{"formula": "amorphous phase of In-Ga-Zn-O with 1:3:6 cation stoichiometry", "case": "O atom (bonded to 2 In and 1 Zn; 3.27 Å from the defect) at an O vacancy holding two H (charge 0; as two H on metals; the missing O was bonded to 1 In, 1 Ga and 1 Zn; nearest metals Ga at 2.2 Å, Zn at 2.2 Å, In at 2.3 Å, Zn at 3.3 Å and Zn at 3.5 Å)", "xc": "HSE06 on r2SCAN geometries", "remark": "such values missed their lab check; a learned potential made the glass", "quadrupole coupling C_Q of ¹⁷O [MHz]": 4.62}
{"formula": "a-InGaO (In:Ga = 1:5)", "case": "O atom (bonded to 1 In and 2 Ga; 3.52 Å from the defect) at an O vacancy holding one H (charge -1; as H on metal; the missing O was bonded to 3 Ga; nearest metals Ga at 1.9 Å, Ga at 2.0 Å, Ga at 2.6 Å, Ga at 3.2 Å and Ga at 3.4 Å)", "xc": "LAK on r2SCAN geometries", "remark": "such values missed their lab check; a learned potential made the glass; metals trap two of the electrons, and in HSE06 such forms are almost never as stable as charge +1; the sign means little, as η is near 1", "quadrupole coupling C_Q of ¹⁷O [MHz]": -4.27}
{"formula": "beta-silicon nitride", "case": "C replacing Si neighboring Al replacing Si, charge 0, spin 1/2, about C1 symmetry, nucleus: Al with 4 N at 1.81 to 1.93 Å, part of the defect, 3.33 Å from the atom with the most spin", "xc": "HSE06", "quadrupole coupling eQVzz/h of ²⁷Al [MHz]": 5.63, "field-gradient asymmetry η": 0.53, "net spin on the atom (in its Voronoi cell) [electrons]": -0.001, "net p spin on the atom (in its PAW sphere) [electrons]": -0.001}
{"formula": "NH₂NH* → NHNH* + H* on N/Ti-terminated TiN(100)", "xc": "harmonic transition-state theory on optB88-vdW//rev-vdW-DF2", "remark": "the same calculation in rev-vdW-DF2 missed its lab check on barriers", "log10 of the forward rate constant in s⁻¹ (200 °C)": 1.9, "log10 of the forward rate constant in s⁻¹ (300 °C)": 3.8, "log10 of the forward rate constant in s⁻¹ (400 °C)": 5.1, "log10 of the backward rate constant in s⁻¹ (300 °C, per site at unit coverages)": 6.3}
{"formula": "clean Si-terminated IrSi(001) surface (MnP-type structure)", "case": "as-cut spacing of 0.79 Å from the top layer to the (Si) layer below, primitive surface cell", "xc": "r²SCAN", "relaxation of the top interlayer spacing (negative if it contracts) [%]": -5.5}
{"formula": "a vacancy of O at the 180° domain wall on (100) in polar orthorhombic (Pca21) Hf0.5Zr0.5O2", "case": "with the tetragonal pattern kept and the polar layers in register, cations ordered in planes that alternate along c, charge +2, defect at (0.25, 0.75, 0.25) of the non-polar parent's cell, 3-fold O site, one defect per 51 Å² of wall, wall moving with oxygen staying in its cation tetrahedron", "xc": "r2SCAN on r2SCAN+rVV10 geometries", "remark": "not checked against measurements; the defect changes its form as the wall passes; a layer can be half reversed, so the wall's places are only nominal; the periodic cell distorts the wall's potential step; the wall slides freely from some places; the fixed cell favours places midway through a step; depends on the cell's width; a well on the path isn't counted; uncorrected for its images' field, which can attract the wall", "highest overall climb for the wall to pass the defect (easier direction) [eV]": 1.042, "highest overall climb for the wall to pass the defect (harder direction) [eV]": 1.109}
{"formula": "PtAg3", "sg": "Pm-3m", "xc": "HSE06", "remark": "not checked against measurements", "ballistic conductance per area (across the (001) plane) [×10¹⁵ S/m²]": 0.693, "ballistic conductance per area (across the (110) plane) [×10¹⁵ S/m²]": 0.731, "ballistic conductance per area (across the (111) plane) [×10¹⁵ S/m²]": 0.718, "ballistic conductance per area (mean over all planes) [×10¹⁵ S/m²]": 0.708}
{"formula": "zinc oxide (ZnO)", "case": "O vacancy neighboring F replacing O, Cs-symmetric defect, net charge +1", "xc": "PBEsol at r2SCAN's lattice", "mean distance from F to 3 Zn neighbours (for the defect's F) [Å]": 2.150}
{"formula": "4H-SiC (P63mc) with N on 2.78% of the Si sites (1.3×10²¹ cm⁻³)", "case": "periodic array of neutral dopants, site beside 4 C (quasi-cubic), at the undoped r2SCAN lattice, site symmetry m, no spin-orbit coupling", "xc": "HSE06 on r2SCAN geometries", "remark": "not checked against measurements; another form is close in energy, and other methods may prefer it", "band velocity relative to the undoped band's (corrected for the array's band folding, conduction band, at the level that one electron per dopant would reach)": 0.89, "spectral weight kept by the unfolded band (conduction band, at the level that one electron per dopant would reach) [%]": 77, "share of the band on N (conduction band, at the level that one electron per dopant would reach) [%]": 5.0, "share of the band on the replaced atom before doping (conduction band, at the level that one electron per dopant would reach) [%]": 1.9}
{"formula": "alpha-quartz silica", "case": "Sn replacing Si neighboring C replacing O, charge -1, spin 1/2, about C1 symmetry, nucleus: C with 1 Si at 1.78 Å and 1 Sn at 2.02 Å, part of the defect and with the most spin", "xc": "PBEsol on HSE06 geometries", "isotropic ¹³C hyperfine coupling a [MHz]": 48.5, "axial ¹³C hyperfine coupling b (A∥ = a + 2b) [MHz]": 63.7, "net spin on the atom (in its Voronoi cell) [electrons]": 0.804}
{"formula": "octafluorocyclobutane adsorbed on hydroxylated anatase TiO2(001), with 4.7 terminal OH per nm²", "case": "undissociated, 0.78 molecules/nm²", "xc": "r2SCAN+rVV10", "remark": "not checked against measurements; the real surface's reconstruction is left out", "adsorption energy (negative if bound) [eV]": -0.48}
{"formula": "gaseous OsI2", "case": "name: osmium diiodide", "xc": "ωB97X-D3(BJ)", "zero-point energy [eV]": 0.032}
{"formula": "SiH adlayer on the Si-terminated HfSi(210) surface (b < c < a)", "case": "surface cell area 1.07 nm²", "xc": "optB88-vdW//rev-vdW-DF2", "remark": "not checked against measurements; lies above a mixture of thinner and denser layers in rev-vdW-DF2", "mean formation energy per adsorbate (5.6 per nm², against SiH4(g) and H2(g)) [eV]": -0.32}
{"formula": "bare Cu(111)", "case": "C atom (bonded to 3 H and S) of intact adsorbed MeSO3H, coverage 1.14 per nm²", "xc": "PBEsol ΔSCF on r2SCAN+rVV10 geometries", "remark": "not checked against measurements", "core-level C 1s binding-energy shift (relative to C bonded to 3 H and S in gaseous MeSO3H, after adding the adsorbate-free surface's work function) [eV]": -1.64}
{"formula": "non-crystalline SiCN hydrogenated to 39 at.% H (cell formula Si₃₆N₂₂C₂₈H₅₄)", "case": "reaction Si-H + HF → Si-F + H2 of one molecule with one Si-H bond, one representative bond, length 1.49 Å, reacting Si center with 1 H and 3 C neighbors, departing H with 1 Si", "xc": "transition-state theory on r2SCAN+rVV10", "remark": "not checked against measurements; the glass is a bond-switching model; may be several orders of magnitude too high; no tunnelling or back reaction", "log10 of the rate constant in s⁻¹ (once the molecule is beside the bond, 25 °C)": -12.9, "log10 of the rate per bond in s⁻¹ (in equilibrium with the gas at 1 bar, 25 °C)": -13.2}
{"formula": "CH₃CH(CH₃)CH(CH₃)CH₃(ads) → CH₃CH(CH₃)C(CH₃)CH₃(ads) + H(ads) on the Ru(0001) surface", "xc": "r2SCAN+rVV10//rev-vdW-DF2", "remark": "not checked against measurements", "reaction energy (each species adsorbed separately) [eV]": -0.08}